First-principles data

Hf3NbCN2 (space group Imm2), +1% uniaxial strain along [001] / optB88-vdW / near-Fermi-level density of states (DOS, window half-width ≈ 0.2 eV) 0.439 states/eV per atom
BaSr2FeO5 (space group Immm, orthorhombic), ↑↓↑↓ spin stacking of (001) planes / HSE06 / calculated E_g 0.0 eV
LuNi3Si2 (space group P6/mmm), +0.5% biaxial strain in the (0001) plane / PET-OMAD-S (machine-learned potential) / average volume per atom 13 Å³ per atom
Hf2TiSe3Te3 (space group P3m1, trigonal) / MS-PBEl (remark: doubtful) / reflectance (589 nm) 33.55 % / k (589 nm) 1.385